DFT results

Calculations on Nb3Au (space group Pm-3n) (+3% biaxial strain in the (111) plane, other dimensions held) with PBEsol yield a mean density of states in a window of roughly ±0.2 eV centred on E_F of 1.482 states/eV per atom, a ΔE vs. the undeformed cell of 39.04 meV atom⁻¹ and an average in-plane normal stress (+ tensile, − compressive) of 11.12 GPa. Calculations on NbWSeTe3 (space group P3m1) with r2SCAN-L yield a mean density of states in a window of roughly ±0.2 eV centred on E_F of 0.613 states/eV per atom. With SCAN, we obtain for Ir3Ga2Al (space group P4/mmm) (-0.75% biaxial strain in the (001) plane) (remark: doubtful: the average over energy may be far from the value at the Fermi level itself, and can even change the other way) a mean density of states in a window of roughly ±0.2 eV centred on E_F of 0.338 states/eV per atom. With PBEsol, we obtain for EuCu2Sn2 (space group C2/m) (on the lattice of CaCu2Sn2) (remark: doubtful) a mean density of states in a window of roughly ±0.2 eV centred on E_F of 1.372 states/eV per atom. Calculations on 1T-TiSe2 (+1.5% shear strain between [1-100] and [0001]) with r2SCAN+D3(BJ) yield a mean density of states in a window of roughly ±0.2 eV centred on E_F of 0.232 states/eV per atom, an average Fermi velocity of 3.271 10⁵ m/s, a ΔE vs. the undeformed cell of 0.221 meV atom⁻¹ and a σ_shear of 0.211 GPa. Calculations on SrLaAgSn (space group F-43m) with PBEsol yield a mean density of states in a window of roughly ±0.2 eV centred on E_F of 0.527 states/eV per atom, an average Fermi velocity of 3.211 10⁵ m/s, a Hill-averaged shear modulus G_H of 23.12 GPa, a polycrystalline Young's modulus (Hill) of 59.80 GPa, a second-order elastic constant C11 of 72.62 GPa and a second-order elastic constant C12 of 35.95 GPa. Calculations on AgAl4 (space group P-6m2) with MS1 yield a mean density of states in a window of roughly ±0.2 eV centred on E_F of 0.392 states/eV per atom. With HSE06, we obtain for V3Mo (space group P4/mmm) a mean density of states in a window of roughly ±0.2 eV centred on E_F of 1.128 states/eV per atom, an average Fermi velocity of 4.816 10⁵ m/s, a second-order elastic constant C11 of 157.5 GPa, a second-order elastic constant C12 of 278.4 GPa, a second-order elastic constant C13 of 231.2 GPa and a second-order elastic constant C33 of 253.9 GPa. Calculations on Sc3Zr (space group P-6m2) with HISS+SOC yield a mean density of states in a window of roughly ±0.2 eV centred on E_F of 1.390 states/eV per atom and an average Fermi velocity of 2.214 10⁵ m/s. With r2SCAN, we obtain for In2Al2N3As (space group Pm) (-1% biaxial strain in the (001) plane) a mean density of states in a window of roughly ±0.2 eV centred on E_F of 0.110 states/eV per atom, a ΔE vs. the undeformed cell of 2.213 meV atom⁻¹ and an average in-plane normal stress (+ tensile, − compressive) of -2.357 GPa. With LDA, we obtain for AlBiS2 (space group P2/c) a mean density of states in a window of roughly ±0.2 eV centred on E_F of 0.125 states/eV per atom. With TPSS, we obtain for NbTiMo4 (space group Cmm2) a mean density of states in a window of roughly ±0.2 eV centred on E_F of 0.841 states/eV per atom. With HSE06, we obtain for Y4C2SbP (space group P-6m2) a mean density of states in a window of roughly ±0.2 eV centred on E_F of 0.248 states/eV per atom. With optB86b-vdW, we obtain for CoGeSTe (space group Cm) (on the lattice of SnGeSTe) a mean density of states in a window of roughly ±0.2 eV centred on E_F of 0.637 states/eV per atom, a degree of spin polarisation around E_F of -62.30 % and a maximum local spin moment of 1.518 μ_B. With MS0, we obtain for SrYRu2Ge2 (space group P4mm) a mean density of states in a window of roughly ±0.2 eV centred on E_F of 0.601 states/eV per atom. Calculations on Nb2Pd (space group I4/mcm) (-2.4% biaxial strain in the (001) plane, other dimensions held) with r2SCAN yield a mean density of states in a window of roughly ±0.2 eV centred on E_F of 1.019 states/eV per atom, a ΔE vs. the undeformed cell of 29.92 meV atom⁻¹ and an average in-plane normal stress (+ tensile, − compressive) of -12.20 GPa. With HSE06+D3(BJ), we obtain for HfSnSe4 (space group C2/m) (on the lattice of HfSnS4) a mean density of states in a window of roughly ±0.2 eV centred on E_F of 0.069 states/eV per atom. With LDA (VWN), we obtain for Ru4RhPt (space group P-6m2) a mean density of states in a window of roughly ±0.2 eV centred on E_F of 1.067 states/eV per atom. With PBEsol, we obtain for Sn2Cd2Se3Te (space group Pm) a mean density of states in a window of roughly ±0.2 eV centred on E_F of 0.105 states/eV per atom. Calculations on Zr4CN (space group I-4m2) with OFR2 yield a mean density of states in a window of roughly ±0.2 eV centred on E_F of 0.494 states/eV per atom. With LDA, we obtain for HfNbC2 (space group R-3m) (+3% biaxial strain in the (11-20) plane, other dimensions held) (remark: doubtful: the average over energy may be far from the value at the Fermi level itself, and can even change the other way) a mean density of states in a window of roughly ±0.2 eV centred on E_F of 0.335 states/eV per atom. With AM05, we obtain for ScAg2Al3 (space group P6/mmm) a mean density of states in a window of roughly ±0.2 eV centred on E_F of 0.292 states/eV per atom. With HSE06, we obtain for hexagonal YSi2 (+2.4% uniaxial strain along [1-100]) a mean density of states in a window of roughly ±0.2 eV centred on E_F of 0.478 states/eV per atom, an average Fermi velocity of 7.371 10⁵ m/s and a stress along the uniaxial loading direction (positive for tension) of -5.337 GPa. With LAK, we obtain for Ti3PbB (space group Pm-3m) (on the lattice of Ti3GaB) a mean density of states in a window of roughly ±0.2 eV centred on E_F of 0.634 states/eV per atom and a maximum local spin moment of 0.000 μ_B.